Simulation summary

We ran r2SCAN+SOC on Mg8LaSb6 [#148] (remark: doubtful: it includes the strain energy of another functional's geometry) and found that its formation enthalpy is -0.60 eV/atom.
We ran hybrid DFT (HSE06) on Sb incorporated on the Te sublattice in HfTeH2 [#160] (1 in 16) and found that its calculated widest DOS gap near the Fermi level E_F is 0.675 eV and its calculated HOMO-LUMO energy gap ΔE_HL is 0.000 eV.
We ran DFT (r2SCAN) on Hf2ZrRhAu2Al3 [#38] and found that its lattice parameter a is 4.105 Å, its b is 11.67 Å and its lattice parameter c is 6.694 Å.
When a neutral native O interstitial in La6CO5 [#12] (36-atom cell, from the pure elements) is calculated with SevenNet-0 (machine-learned potential), the E_form is -4.37 eV.
When a (010) slab of Sc2ZrNiAu2Al3 (about 12 Å thick ({10-10} on the underlying hexagonal axes), with Ag for the outermost Au) is calculated with hybrid DFT (HSE06), the calculated energy band gap is 0.00 eV.
We ran DFT (PBEsol) on a neutral Co vacancy defect in HfCo2Ga [#194] (32-atom cell, from the pure elements) and found that its E_form is 1.02 eV.
We ran r2SCAN+rVV10 on a LiFeAl2O6(010) slab [#12] (12.6 Å film) (remark: not the ground state) and found that its valence band maximum below the vacuum level is 6.59 eV.
When Mn substituting for Mo (next to 2 Mo and 6 Ta) in TaMo2 [P-3m1] (1 in 24) is calculated with DFT (PBEsol), the density of states within about 0.4 eV of the Fermi energy is 0.560 states/eV per atom.
We ran DFT (r2SCAN) on a neutral Ni vacancy defect (site 2 of 2) in tavorite-type LiNiSO4F (32-atom cell) and found that its net spin magnetic moment per cell is 4 μ_B and its max. atomic spin moment m_s is 2.019 μ_B.
We ran hybrid DFT (HSE06) on the (001) surface of V10Mo [C2/m] (16.8 Å film) and found that its density of states within about 0.2 eV of the Fermi energy is 1.016 states/eV per atom.
When the (101) surface of Ta3Mo [P4/nmm] (9.4 Å film) is calculated with hybrid DFT (HSE06), the density of states within about 0.2 eV of the Fermi energy is 0.717 states/eV per atom.
We ran PBEsol+SOC on NaFeH3 [#194] and found that its magnetization M is 0.35 μB per atom.